* Sr4OCl6 [P63mc]: DD-RSH-CAM theoretical maximum gap around the Fermi energy 8.053 eV, theoretical HOMO-LUMO gap 8.053 eV
* VRu2Ga [Fm-3m], neutral Ga-on-V antisite, 32-atom cell: r2SCAN avg. 1NN radial relaxation around the defect (+ outward, − inward) 0.019 Å, maximum displacement of a host atom from its unrelaxed position 0.019 Å
* SnSeTe(010) surface [Pnma], film thickness 4.0 Å: PBEsol mean NN distance 2.656 Å, separation of the film's two opposite outermost atomic planes 2.460 Å, closest atom–atom distance 2.614 Å
* ScCeSi(001) surface [I4/mmm], film thickness 7.8 Å: WC electronic DOS in a window of about ±0.2 eV centered on the Fermi energy 3.202 states/eV per atom, degree of spin polarisation around E_F 71.68 %, highest spin moment of any atom 0.992 Bohr magnetons
* PdTe5 [P2/m], point defect Mn_Pd, 1 out of 4: PBEsol substitution energy 0.80 eV
* ScS [P63/mmc]: r2SCAN unit-cell edge length a 3.642 Å, lattice parameter c 12.37 Å, ρ_calc 3.601 g/cm3, mean NN distance 2.579 Å, closest atom–atom distance 2.546 Å [measured: ScS (NaCl type, Fm-3m): density = 3.66 g/cm³ (298 K)]
* Sr4CaO5 [I4/m], (001) surface, 5.1 Å film: HSE06 mean NN distance 2.399 Å, separation of the film's two opposite outermost atomic planes 2.561 Å, closest atom–atom distance 2.277 Å
* Fr2WF6 [Fm-3m], Nb substituting for W, 1 in 4: r2SCAN substitution energy -4.07 eV
* Mn6BGe2 [P-62m]: PBEsol electronic DOS in a window of about ±0.4 eV centered on the Fermi energy 0.886 states/eV per atom, degree of spin polarisation around E_F 45.11 %, highest spin moment of any atom 2.399 Bohr magnetons
* Pd4Pt5Ru(110) surface [P4/mmm], film thickness 7.7 Å: r²SCAN+SOC work function Φ 5.29 eV
* RhIr4(10-11) surface [R-3m], film thickness 9.3 Å: HSE06 work function Φ 5.25 eV
* Ge3Te4(001) surface [C2/m], film thickness 12.4 Å: HSE06 electronic DOS in a window of about ±0.2 eV centered on the Fermi energy 0.298 states/eV per atom
* TlMoOCl4 [C2], two-dimensional crystal, 1L: LDA (remark: doubtful) work function Φ 6.00 eV
* HgCd2MgS4 [I-42m], point defect Ag_Mg, 1 out of 4: HSE06 theoretical HOMO-LUMO gap 0.000 eV
* Al2CaBa2P4 [C2/m]: r2SCAN formation enthalpy -1.18 eV/atom
* TiSi2 [P3212], point defect Mn_Ti, 1 out of 9: r²SCAN+rVV10 substitution energy 1.22 eV
* BaCrS2 [P4/nmm], (100) surface, 6.8 Å film: HISS highest spin moment of any atom 3.484 Bohr magnetons
* TaNaN2 [I-42d], neutral point defect V_Na, periodic cell with 32 atoms: PBEsol net spin magnetisation per cell 0.999 Bohr magnetons, highest spin moment of any atom 0.104 Bohr magnetons
* La3Ga3Ge [Imm2]: SevenNet-0 (machine-learned potential) volume 26.4 Å3/atom
* InGaSeTe [P3m1]: rVV10 (remark: doubtful: it relaxed to a cell whose proportions differ from the given one's by over 8%) volume 31.0 Å3/atom
* Pd5Ti2 [P-1]: r2SCAN unit-cell edge length a 4.689 Å, lattice parameter b 6.715 Å, lattice parameter c 7.208 Å
* Ta2CuO6 [Imm2], point defect Nb_Ta, 1 out of 8: r2SCAN net spin magnetisation per cell 4 Bohr magnetons, highest spin moment of any atom 0.668 Bohr magnetons
* PtCo2 [I4/mmm], neutral point defect C_i, 27-atom host supercell, Pt-rich regime: SevenNet-0 (machine-learned potential) ΔE_f 0.30 eV
* CoFe4Si [P4/mmm]: r2SCAN electronic DOS in a window of about ±0.2 eV centered on the Fermi energy 0.527 states/eV per atom, degree of spin polarisation around E_F -37.19 %, highest spin moment of any atom 2.982 Bohr magnetons
* HfGeO4(100) surface [P4/nbm], film thickness 10.2 Å: r2SCAN E_surf 1.12 J/m^2
* PtSnHfSe6, neutral point defect Hf_Sn in a sheet, periodic cell with 36 atoms: r²SCAN+D3(BJ)-ATM electron affinity 4.82 eV
* TiZrIn2F10 [Cm]: LDA (remark: doubtful: it includes the strain energy of another functional's geometry) energy relative to the composition-weighted average of InTiF5 and InZrF5 in their Imm2 forms -1.301 meV atom⁻¹
* Ni3V(001) surface [Pmmn], film thickness 8.7 Å: MEAM (force field) E_surf 2.01 J/m^2
* beta-Y2Si2O7 [C2/m], point defect Li_Si, 1 out of 6: HSE06 theoretical maximum gap around the Fermi energy 3.598 eV, theoretical HOMO-LUMO gap 1.351 eV, net spin magnetisation per cell 3 Bohr magnetons, highest spin moment of any atom 0.783 Bohr magnetons
* PdTe2 [Pnma], point defect Br_Te (site 2 of 2), 1 out of 16: HISS electronic DOS in a window of about ±0.4 eV centered on the Fermi energy 0.337 states/eV per atom
* PtFe2Mn(100) surface [I4/mmm], film thickness 3.6 Å: HSE12s (remark: not the ground state) net spin moment 2.93 μ_B/atom
* IrY3(010) surface [Pnma], film thickness 13.8 Å: PBEsol electronic DOS in a window of about ±0.2 eV centered on the Fermi energy 1.224 states/eV per atom